Simulation summary

reduced-density amorphous InGaZnO4 (ρ = 5.53 g cm⁻³), O atom (bonded to 2 In and 2 Zn at 1.94 to 2.32 Å), non-defective cell, melt-quench realization 4 / r²SCAN (remark: such values missed their lab check; a learned potential made the glass; the sign means little, as η is near 1) / NQCC C_Q for ¹⁷O: 1.01 MHz / quadrupolar asymmetry: 0.91